With RPBE//rev-vdW-DF2, we obtain for CH3CH2O adsorbed on Ru(0001) precovered with 1.9 chd per nm² (1.59 nm² cell, chd: 1,3-cyclohexadiene) (remark: the same calculation in rev-vdW-DF2 missed its lab check on clean surfaces) a formation energy (gas-phase references: CH4, H2O, H2) of 2.11 eV. With optB88-vdW//rev-vdW-DF2, we obtain for acac dissociation from adsorbed Rh(acac)(CO)2 into Rh(CO)2* + acac* on Al-precovered Rh(211) (5.6 Al/nm²) (1.78 nm² cell, acac: acetylacetonate) (remark: the same calculation in rev-vdW-DF2 missed its lab check on clean surfaces' barriers; the barrier may be too high, as the path starts above the reactants' lowest state; the clean surface's value is doubtful; further bonds break past the saddle) a ΔETS relative to the clean surface (gas-phase reference for both) of -0.19 eV. Calculations on a free-standing 0.45 nm thick (10-11) film of hexagonal titanium (P63/mmc) (4 atomic layers, both surfaces Ti-terminated and cleaved 0.37 Å above the next layer, T = 300 K, transport along [1-210]) with RPBE on rescaled r2SCAN geometries (remark: not checked against measurements; very sensitive to the Fermi level) yield a ballistic conductance normalised to width of 0.510 G₀/nm, a ballistic Landauer conductance per cross-sectional area G/A of 0.0877 ×10¹⁵ S/m², a (G_bal/A)/(G_bal/A)_bulk of 0.141, a relative conductivity σ/σ_bulk (constant-τ approximation, same τ for both) of 0.0911 and a fraction of the ballistic conductance carried by the more conductive spin channel of 50 %. With r2SCAN+rVV10, we obtain for the band of the antisymmetric stretch of H bonded to Ru and Si (one mode per cell) at the reacting site after the step Si-H* + Ru(EtCp)(dmpd) → Si-Ru(EtCp)* + Hdmpd (dmpd = 2,4-dimethylpentadienyl) on Si(100)-(2×1), with one H on each dimer atom (1.2 nm² cell) (remark: the product may have lower forms) a relative weight of the specified vibration in the band of 69 %. Calculations on sulfur substituting for carbon adjacent to titanium substituting for silicon in 4H-carborundum (P63mc) (4H polytype, charge +1, Cs but nearly C3v symmetry, atom: the defect's S, with 3 Si and 1 Ti as neighbours) with PBEsol at r2SCAN's lattice yield an Einstein frequency along the stiffest axis (all other atoms fixed) of 390 cm-1. Calculations on tantalum substituting for tin adjacent to zinc substituting for tin in cassiterite (tin(IV) oxide) (most stable geometry for each charge state) with HSEsol (remark: not checked against measurements) yield an acceptor ionization energy (0/−1) of 0.82 eV, a ∂(ε(0/-1) − E_VBM)/∂P of -2 meV/GPa and a pressure coefficient of the (0/-1) transition level relative to the conduction band, as depth below the CBM of 56 meV/GPa. With RPBE on rescaled r2SCAN geometries, we obtain for the Ru-C pair (Ru on Mo's site and interstitial C) in Mo (Im-3m) (108-site supercell, 3.56 Å apart, sharing 2 host neighbours, C beside 6 Mo) (remark: not checked against measurements) an E_bind (> 0 attractive, < 0 repulsive) of 0.055 eV. Calculations on a Zn atom (bonded to 4 O at 1.95 to 2.06 Å) in amorphous In-Ga-Zn oxide (In:Ga:Zn = 1:2:1) (defect-free, quenched sample 8) with HSE06 on r2SCAN geometries (remark: such values missed their lab check; a learned potential made the glass; the sign means little, as η is near 1) yield a C_Q(⁶⁷Zn) of -22.3 MHz. With r2SCAN+rVV10, we obtain for single Re atom on freestanding 1T-HfSe2 monolayer with two Se vacancies at nearest sites on opposite faces (at its adsorption site) (remark: this method missed its lab check) a perpendicular distance from the mid-plane of the sheet of 1.39 angstrom. Calculations on the etch step (*O)3SiF + H2O(g) → (*O)2SiF(OH) + *OH (H2O breaking the Si-O back bond; biaxially strained by +4%) on (101) surface of α-cristobalite SiO2 with a single-silanol density of 4.9 nm⁻² (1.76 nm² slab model) with transition-state theory on HSE06-D3(BJ)//r2SCAN+rVV10 with a ωB97M-V cluster correction (remark: r2SCAN+rVV10 missed its lab check on barriers; a higher saddle may lie on the way; the reference surface relaxed to a lower form) yield a base-10 logarithm of the reaction rate in s⁻¹ per unoccupied site, starting from the gaseous reactant at 1 Torr and 25 °C of -14.5, a base-10 logarithm of the reaction rate in s⁻¹ per unoccupied site, starting from the gaseous reactant at 1 Torr and 250 °C of -7.4, a base-10 logarithm of the reaction rate in s⁻¹ per unoccupied site, starting from the gaseous reactant at 1 Torr and 600 °C of -3.5, a log10 of the rate constant in s⁻¹ for reaction from the adsorbed state at 25 °C of -14.3, a log10 of the rate constant in s⁻¹ for reaction from the adsorbed state at 250 °C of -2.8 and a log10 of the rate constant in s⁻¹ for reaction from the adsorbed state at 600 °C of 3.3. Calculations on an O atom (bonded to 1 Ga and 2 Zn; to 1 Ga and 3 Zn without the defect; 2.82 Å from the defect) at an O vacancy holding two H (charge +2; as one H on metal and a hydroxyl; the missing O was bonded to 2 Ga and 1 Zn; nearest metals Zn at 1.7 Å, Ga at 1.8 Å, Ga at 3.1 Å, Ga at 3.3 Å and Ga at 3.3 Å) in non-crystalline Ga-Zn oxide of metal composition Ga:Zn = 2:1 with r²SCAN (remark: not checked against measurements; a learned potential made the glass; includes a lasting rearrangement of the glass; without the cell's charged background, about 0.2 eV higher per unit of positive charge; with the core hole its sign may differ) yield an O 1s BE shift (initial state only) vs. mean O BE of the defect-free film of -0.47 eV and an initial-state O 1s core-level binding energy shift relative to the same atom in the defect-free structure of -0.35 eV. With r2SCAN+rVV10, we obtain for polar orthorhombic (Pca21) HfO2 with Sr on 3.12% of the cation sites and Nb on 6.25% of the cation sites (stress-free, one quasi-random Hf29Nb2SrO64 cell) (remark: not checked against measurements) a bulk modulus (Voigt–Reuss–Hill average) of 218 GPa and a VRH shear modulus of 115 GPa.